DFT results

Crystal & Symmetry & System & Method & Average transverse strain [%] \\
\hline
MgZr2Mo & P4/mmm & +1.5% uniaxial strain along [001] & r2SCAN & -0.366 \\
Y4Zn3Ga & R-3m & +2.4% uniaxial strain along [1-100] & r2SCAN & -0.548 \\
graphite (C) & P6_3/mmc & +0.75% uniaxial strain along [1-100] & r2SCAN+rVV10 & -0.022 \\
Ta2SiSeTe & P3m1 & +2% uniaxial strain along [1-100] & r2SCAN+D3(BJ) & -0.465 \\